Simulation summary

gaseous Co(O)H2, name: dihydridooxocobalt by ωB97M-V without VV10//ωB97X-D3(BJ) (remark: not checked against measurements; a species has a lower, rearranged form) -> mean static electronic polarizability 5.34 Å³